Simulation summary

According to ωB97M-V//ωB97X-D3(BJ), the gas-phase dissociation LaH(OEt)2 → La(OEt)2 + H (remark: not checked against measurements) has a BDE at 0 K of 2.89 eV. According to r2SCAN+rVV10, a metal-ferroelectric-metal stack of (001)-oriented P4mm PbTiO$_{3}$ and Ag(001) electrodes at zero bias (16 cation planes thick, ending in TiO2 below and PbO above, fcc Ag strained to fit the film, abrupt single-domain model, polarized toward the top interface, at the interface that the polarization points toward) (remark: not checked against measurements; the electrode is strained by up to 5.0%) has a distance along the interface normal from the film's last cations to the 1st electrode layer of 2.68 Å, a buckling Δz of the first electrode plane of 0.27 Å, an electrode Bader charge (half nearest the interface) of -1.06 e/nm², an average Bader charge per O atom in the film's outermost O layer of -1.18 e and a Δz$_{max}$ of the film's O beyond its outermost cations of -0.38 Å. At the PBEsol ΔSCF on r2SCAN+rVV10 geometries level, a C atom (bonded to H, 2 C and Pt) of intact adsorbed Pt(MeCp)Me3 on clean (100) facet of the cubic polymorph of TaN (distorted structure) (θ = 0.65 nm⁻²) (remark: its lab check passed, but had no case like this; the thin slab distorts; the surface is metastable, as it has a lower form; partly dissociated, with a bond stretched by over 18%; the slab is probably too thin, so it may be 0.4 eV off) shows a C 1s core-level binding energy (CLBE, Fermi-level reference, aligned to one measured peak) of 284.90 eV. At the TASK level, a vacancy on the Ga site near the interface of HfO$_{2}$ and GaN (0001) (depth 3.5 Å in GaN, interface 1 = Ga-polar (0001) GaN meeting HfO$_{2}$, 4 N nearest neighbours) (remark: one site in one model; a metastable level in HSE06; a broken-symmetry spin state; the same calculation in HSE06 missed its lab check) shows a thermodynamic charge transition level ε(0/-1) referenced to the GaN valence band maximum of 0.38 eV. According to harmonic transition-state theory on r2SCAN+rVV10//rev-vdW-DF2, the reaction Co(iPr-amd)2* → Co(CH3CH(CH3)NC(CH2)NCH(CH3)CH3)(iPr-amd)* + H* on Si-terminated CoSi2(111) precovered with 2.0 N(CH3)2 per nm² (1.49 nm² cell, iPr-amd: N,N'-diisopropylacetamidinate) (remark: the same calculation in rev-vdW-DF2 missed its lab check on clean surfaces' barriers; may be too fast, as any rise to the separated fragments isn't counted; may be bound too weakly, as this method favours another spin) has a log10(k$_{1}$/s⁻¹), forward step, T = 200 °C of 1.6, a log10(k$_{1}$/s⁻¹), forward step, T = 300 °C of 3.3, a log10(k$_{1}$/s⁻¹), forward step, T = 400 °C of 4.5 and a log₁₀ of the reaction probability per gas-surface collision at 300 °C, without blocking by the layer of -8.1. According to ωB97X-D3(BJ), the homogeneous gas-phase protolytic reaction between Ta(OH)$_{3}$I$_{2}$ and H$_{2}$O producing Ta(OH)$_{4}$I and HI has a r_Ta–O (new bond in product 1) of 1.90 Å, a Mayer's bond order for the new tantalum-oxygen bond in the first-listed product of 1.18, a Hirshfeld stockholder charge on the first product's tantalum atom of 0.80 e, an interatomic distance R(H-I) of the newly created bond in the second product of 1.61 Å and a H–I Mayer bond order in the second product (new bond) of 0.99. According to DFT (r2SCAN), 4H-SiC (P63mc) with Be on 2.78% of the C sites (1.3×10²¹ cm⁻³) (periodic array of neutral dopants, site beside 4 Si (quasi-cubic), at the undoped r2SCAN lattice, site symmetry 3m, no spin-orbit coupling) (remark: not checked against measurements; another form is close in energy, and other methods may prefer it) has a net magnetic moment per dopant of 2 μB, a local spin moment m_Be of 0.41 μB and a spin magnetic moment on the atoms coordinating Be of 0.39 μB. At the hybrid DFT (HSE06) level, $\mathrm{Rh_{Si}}$ in beta-trisilicon tetranitride in #176 (charge 0, spin 1/2, about Cs symmetry, nucleus: N with 3 Si at 1.72 Å, 4.41 Å from the atom with the most spin) shows a p-orbital spin population in the atom's PAW sphere of 0.012 electrons.